{"formula": "gaseous Ti(NMe2)(OH)3", "case": "name: (dimethylamido)trihydroxotitanium", "xc": "binary-encounter-Bethe (BEB) theory on Hartree-Fock orbitals with an ωB97M-V threshold", "remark": "not checked against measurements; Hartree-Fock's electronic state may differ from DFT's", "total electron-impact ionization cross section at 70 eV [Å²]": 15.7, "total electron-impact ionization cross section at 100 eV [Å²]": 15.9, "total electron-impact ionization cross section at 200 eV [Å²]": 13.3, "total electron-impact ionization cross section at 500 eV [Å²]": 8.12, "total electron-impact ionization cross section at 1000 eV [Å²]": 5.01}
{"formula": "gaseous SnMeBr", "case": "name: bromo(methyl)tin", "xc": "binary-encounter-Bethe (BEB) theory on Hartree-Fock orbitals with an ωB97M-V threshold", "remark": "not checked against measurements", "total electron-impact ionization cross section at 70 eV [Å²]": 11.4, "total electron-impact ionization cross section at 100 eV [Å²]": 10.6, "total electron-impact ionization cross section at 200 eV [Å²]": 7.80, "total electron-impact ionization cross section at 500 eV [Å²]": 4.32, "total electron-impact ionization cross section at 1000 eV [Å²]": 2.56}
{"formula": "gaseous SeBr3", "case": "name: selenium tribromide", "xc": "binary-encounter-Bethe (BEB) theory on Hartree-Fock orbitals with an ωB97M-V threshold", "remark": "not checked against measurements", "total electron-impact ionization cross section at 70 eV [Å²]": 15.4, "total electron-impact ionization cross section at 100 eV [Å²]": 14.4, "total electron-impact ionization cross section at 200 eV [Å²]": 10.7, "total electron-impact ionization cross section at 500 eV [Å²]": 5.97, "total electron-impact ionization cross section at 1000 eV [Å²]": 3.54}
{"formula": "gaseous CH3CF2", "case": "name: 1,1-difluoroethyl radical", "xc": "binary-encounter-Bethe (BEB) theory on Hartree-Fock orbitals with an ωB97M-V threshold", "remark": "not checked against measurements", "total electron-impact ionization cross section at 70 eV [Å²]": 5.86, "total electron-impact ionization cross section at 100 eV [Å²]": 6.15, "total electron-impact ionization cross section at 200 eV [Å²]": 5.42, "total electron-impact ionization cross section at 500 eV [Å²]": 3.46, "total electron-impact ionization cross section at 1000 eV [Å²]": 2.18}
{"formula": "gaseous FeF2(CO)4", "case": "name: tetracarbonyldifluoroiron", "xc": "binary-encounter-Bethe (BEB) theory on Hartree-Fock orbitals with an ωB97M-V threshold", "remark": "not checked against measurements; Hartree-Fock's electronic state may differ from DFT's; a ground state's spin is unsure", "total electron-impact ionization cross section at 70 eV [Å²]": 13.5, "total electron-impact ionization cross section at 100 eV [Å²]": 14.5, "total electron-impact ionization cross section at 200 eV [Å²]": 13.3, "total electron-impact ionization cross section at 500 eV [Å²]": 8.83, "total electron-impact ionization cross section at 1000 eV [Å²]": 5.64}
{"formula": "gaseous BF(OH)", "case": "name: fluoro(hydroxo)boron", "xc": "binary-encounter-Bethe (BEB) theory on Hartree-Fock orbitals with an ωB97M-V threshold", "remark": "not checked against measurements", "total electron-impact ionization cross section at 70 eV [Å²]": 4.08, "total electron-impact ionization cross section at 100 eV [Å²]": 4.25, "total electron-impact ionization cross section at 200 eV [Å²]": 3.74, "total electron-impact ionization cross section at 500 eV [Å²]": 2.39, "total electron-impact ionization cross section at 1000 eV [Å²]": 1.51}
{"formula": "gaseous W(O)H2", "case": "name: dihydridooxotungsten", "xc": "binary-encounter-Bethe (BEB) theory on Hartree-Fock orbitals with an ωB97M-V threshold", "remark": "not checked against measurements; Hartree-Fock's electronic state may differ from DFT's", "total electron-impact ionization cross section at 70 eV [Å²]": 6.78, "total electron-impact ionization cross section at 100 eV [Å²]": 6.65, "total electron-impact ionization cross section at 200 eV [Å²]": 5.40, "total electron-impact ionization cross section at 500 eV [Å²]": 3.25, "total electron-impact ionization cross section at 1000 eV [Å²]": 1.99}
{"formula": "gaseous PH2Et", "case": "name: ethylphosphine", "xc": "binary-encounter-Bethe (BEB) theory on Hartree-Fock orbitals with an ωB97M-V threshold", "remark": "not checked against measurements", "total electron-impact ionization cross section at 70 eV [Å²]": 9.84, "total electron-impact ionization cross section at 100 eV [Å²]": 9.39, "total electron-impact ionization cross section at 200 eV [Å²]": 7.21, "total electron-impact ionization cross section at 500 eV [Å²]": 4.11, "total electron-impact ionization cross section at 1000 eV [Å²]": 2.46}
{"formula": "gaseous BBr3(thf)", "case": "name: tribromo(tetrahydrofuran)boron", "xc": "binary-encounter-Bethe (BEB) theory on Hartree-Fock orbitals with an ωB97M-V threshold", "remark": "not checked against measurements", "total electron-impact ionization cross section at 70 eV [Å²]": 24.3, "total electron-impact ionization cross section at 100 eV [Å²]": 23.3, "total electron-impact ionization cross section at 200 eV [Å²]": 18.1, "total electron-impact ionization cross section at 500 eV [Å²]": 10.4, "total electron-impact ionization cross section at 1000 eV [Å²]": 6.29}
{"formula": "gaseous SeH(NEtMe)", "case": "name: (ethylmethylamido)hydridoselenium", "xc": "binary-encounter-Bethe (BEB) theory on Hartree-Fock orbitals with an ωB97M-V threshold", "remark": "not checked against measurements", "total electron-impact ionization cross section at 70 eV [Å²]": 14.6, "total electron-impact ionization cross section at 100 eV [Å²]": 14.1, "total electron-impact ionization cross section at 200 eV [Å²]": 11.0, "total electron-impact ionization cross section at 500 eV [Å²]": 6.36, "total electron-impact ionization cross section at 1000 eV [Å²]": 3.83}
{"formula": "gaseous ReO2Br", "case": "name: bromodioxorhenium", "xc": "binary-encounter-Bethe (BEB) theory on Hartree-Fock orbitals with an ωB97M-V threshold", "remark": "not checked against measurements; Hartree-Fock's electronic state may differ from DFT's", "total electron-impact ionization cross section at 70 eV [Å²]": 9.86, "total electron-impact ionization cross section at 100 eV [Å²]": 9.84, "total electron-impact ionization cross section at 200 eV [Å²]": 8.14, "total electron-impact ionization cross section at 500 eV [Å²]": 4.96, "total electron-impact ionization cross section at 1000 eV [Å²]": 3.05}
{"formula": "gaseous SbH2Cl", "case": "name: chlorodihydridoantimony", "xc": "binary-encounter-Bethe (BEB) theory on Hartree-Fock orbitals with an ωB97M-V threshold", "remark": "not checked against measurements", "total electron-impact ionization cross section at 70 eV [Å²]": 8.46, "total electron-impact ionization cross section at 100 eV [Å²]": 7.86, "total electron-impact ionization cross section at 200 eV [Å²]": 5.82, "total electron-impact ionization cross section at 500 eV [Å²]": 3.23, "total electron-impact ionization cross section at 1000 eV [Å²]": 1.91}